DFT results

Crystal, Case, Method, Remark, "Overall barrier for reaction and desorption, taken as the largest uphill energy difference from any earlier to any later state [eV]"
amorphous SiO2 with 4.1 OH per nm², "reaction O-H* + O-Y(MeCp)2* → (O)2Y(MeCp)* + MeCpH (later ligand exchange; following O-H* + Y(MeCp)3 → O-Y(MeCp)2* + MeCpH; the grafted Y is bonded to one O and one OH of the surface), 1.45 nm² cell", HSE06-D3(BJ)//r2SCAN+rVV10 with a ωB97M-V cluster correction, "r2SCAN+rVV10 missed its lab check on barriers; one patch of a glass that a learned potential made; the path ends above the lowest product, and the step's own rise may be far lower", 1.99